Computed values

According to r2SCAN ΔSCF on r2SCAN+rVV10 geometries, a surface C atom (bonded to 3 H, and to C of the adsorbate; 0.1 Å below the adsorbate-free surface's top heavy atom) beside reacted COS (turned into C2H3OS (with CH3 from the slab, on Si)) on α-cristobalite SiO2(101) surface with 2.4 OSi(CH3)3 and 2.4 OH groups per nm² (coverage 0.61 per nm²) (remark: its lab check passed, but had no case like this; one of several forms of this termination; other products may be lower) has a C 1s binding energy (referenced to the vacuum level of the adsorbate-free surface, calibrated to one measured line) of 290.02 eV.

At the r2SCAN+rVV10 level, the band of the bend of OH bonded to two Hf (the higher in wavenumber of 2 such; 2 modes per cell) at the reacting site before the step O-H* + ZrCl4 → O-ZrCl3* + HCl on hydroxylated m-HfO2(-111) surface (OH coverage: 2.3 nm⁻² terminal, 2.3 nm⁻² bridging) (1.3 nm² cell) (remark: not checked against measurements) shows a per-cell infrared absorption intensity for light polarized normal to the surface of 2.2 km/mol.

At the DD-r2SCAN level, an arsenic-on-aluminum substitution (As_Al) in alpha-Al2O3 (net spin 0 μB at charge -2 and 1 μB at charge -3) (remark: one charge is never the lowest (negative U)) shows a ΔQ (-2/-3) of 3.36 amu^½ Å and a largest single-atom relaxation between charge states -2 and -3 of 0.29 Å.